DFT results

* Au₄Ag (I4/mmm), neutral missing Au atom (VAu) (next to 12 Au), silver-rich, 25 atoms/cell: DFT (PBEsol) energy of formation 0.60 eV
* ordered In₀.₂₅Ga₀.₆₂₅Al₀.₁₂₅P (P3m1), neutral missing P atom (VP) (site 6 of 8), 48-atom cell, chemical potentials of the pure elements: DFT (PBEsol) energy of formation 3.00 eV
* nevskite (BiSe) (P3̄m1), vanadium at the Bi position (site 1 of 3), 1 out of 18: r2SCAN+rVV10 (remark: doubtful: the moment doesn't fit the electron count, so bands are partly filled on this k-mesh) total magnetization of the cell 2.546 μ_B, max. atomic spin moment m_s 2.422 μ_B
* (100)-oriented Rb₂BaSn₂Se₄ surface (C2/m), 8.1 Å thick layer: MS2 calculated E_gap 1.67 eV
* Hf₃TaS₂Te₆ (P2/m): HSE06+D3(BJ) electronic density of states near the Fermi level (within about 0.4 eV) 0.296 states/eV per atom
* La2GeI2 (P-3m1), sheet, 3 layers: r2SCAN+D3(BJ) (remark: doubtful) harmonic mean of the directional hole effective masses 0.434 m_e
* GaAlSe₃, Ge at the Ga position (GeGa) in a sheet, 1 out of 6: DFT (PBEsol) total magnetization of the cell 1 μ_B, max. atomic spin moment m_s 0.133 μ_B
* thortveitite-type In₂Si₂O₇, Ta at the In position (TaIn), 1 out of 6: hybrid DFT (HSE06) calculated width of the largest electronic gap close to E_F 3.288 eV, calculated occupied-unoccupied gap 1.559 eV
* Nb5WMo4 (P4/mmm): DFT (r2SCAN) average volume per atom 16.7 A^3/atom
* In2BP3 (I-4m2), (100) surface, 5.6 Å film: PBEsol+D3 (remark: doubtful: it includes the strain energy of another functional's geometry) surface energy per unit area 0.91 J/m2
* (110)-oriented HfAuCuZn surface (F4̄3m), 6.7 Å thick layer: DFT (LDA) work function φ 4.21 eV
* V6CrMo3Al2 (I4mm): DFT (PBEsol) longitudinal sound speed in the polycrystalline material 6.496 km s⁻¹, aggregate shear-wave velocity V_S 3.274 km s⁻¹, Debye temperature Θ_D from the average sound velocity 456.3 K